{"formula": "clean (100)-oriented TiN surface", "case": "Mo(CO)6 adsorbed on a full inhibitor layer of HCOOH (bound by HCOOH → CHO2* + ½ H2; 5.6 per nm²), supercell area of 1.78 nm²", "xc": "optB88-vdW//r²SCAN+rVV10", "remark": "not checked against measurements; its electronic state is in doubt", "E_ads of the molecule (negative = bound) [eV]": -0.42}
{"formula": "bare a-HfO2", "case": "tricarbonyl(trimethylenemethane)ruthenium adsorbed on a full inhibitor layer of aniline (bound by aniline → C6H6N* + H*; 1.7 per nm²), supercell area of 1.19 nm²", "xc": "ωB97M-V//r²SCAN+rVV10", "remark": "not checked against measurements; one patch of a glass that a learned potential made", "E_ads of the molecule (negative = bound) [eV]": -0.83}